Simulation summary

With r²SCAN, we obtain for Ba2Pd5Sb [I4mm] a plasma frequency of 2.50 eV, a rms Fermi velocity of 3.54 ×10⁵ m/s, a resistivity times mean free path of 30.5 ×10⁻¹⁶ Ω m², a lowest plasma frequency of 1.42 eV, a highest plasma frequency of 2.89 eV and a resistivity times mean free path along best axis of 24.0 ×10⁻¹⁶ Ω m².
With r²SCAN+rVV10, we obtain for NbS₂ [P6̄m2, #187] a plasma frequency of 1.70 eV, a rms Fermi velocity of 2.00 ×10⁵ m/s, a resistivity times mean free path of 45.9 ×10⁻¹⁶ Ω m², a lowest plasma frequency of 1.11 eV, a highest plasma frequency of 1.93 eV and a resistivity times mean free path along best axis of 34.9 ×10⁻¹⁶ Ω m².
With r²SCAN, we obtain for BiGeLaRh₂ [P4/nmm, #129] a plasma frequency of 3.48 eV, a rms Fermi velocity of 4.36 ×10⁵ m/s, a resistivity times mean free path of 18.7 ×10⁻¹⁶ Ω m², a lowest plasma frequency of 1.55 eV, a highest plasma frequency of 4.12 eV and a resistivity times mean free path along best axis of 13.4 ×10⁻¹⁶ Ω m².
Calculations on ordered MgIn₀.₅Ga₀.₅ [P4/mmm, #123] with r²SCAN yield a plasma frequency of 9.36 eV, a rms Fermi velocity of 14.0 ×10⁵ m/s, a resistivity times mean free path of 8.19 ×10⁻¹⁶ Ω m², a lowest plasma frequency of 8.92 eV, a highest plasma frequency of 9.57 eV and a resistivity times mean free path along best axis of 7.93 ×10⁻¹⁶ Ω m².
Calculations on CeAl4 [I4/mmm] with r²SCAN yield a plasma frequency of 4.44 eV, a rms Fermi velocity of 4.60 ×10⁵ m/s, a resistivity times mean free path of 13.2 ×10⁻¹⁶ Ω m², a lowest plasma frequency of 4.38 eV, a highest plasma frequency of 4.57 eV and a resistivity times mean free path along best axis of 12.1 ×10⁻¹⁶ Ω m².
With r²SCAN, we obtain for Ir₃Ni [Cmmm, #65] a plasma frequency of 7.78 eV, a rms Fermi velocity of 5.84 ×10⁵ m/s, a resistivity times mean free path of 5.34 ×10⁻¹⁶ Ω m², a lowest plasma frequency of 7.33 eV, a highest plasma frequency of 8.59 eV and a resistivity times mean free path along best axis of 4.72 ×10⁻¹⁶ Ω m².
Calculations on InMg₅Zn [P4/mmm, #123] with r²SCAN yield a plasma frequency of 6.92 eV, a rms Fermi velocity of 10.6 ×10⁵ m/s, a resistivity times mean free path of 11.5 ×10⁻¹⁶ Ω m², a lowest plasma frequency of 6.91 eV, a highest plasma frequency of 6.92 eV and a resistivity times mean free path along best axis of 11.2 ×10⁻¹⁶ Ω m².
With r²SCAN, we obtain for La₃Si₂Zn₃ [Cmcm, #63] a plasma frequency of 2.00 eV, a rms Fermi velocity of 2.74 ×10⁵ m/s, a resistivity times mean free path of 35.7 ×10⁻¹⁶ Ω m², a lowest plasma frequency of 1.59 eV, a highest plasma frequency of 2.55 eV and a resistivity times mean free path along best axis of 23.1 ×10⁻¹⁶ Ω m².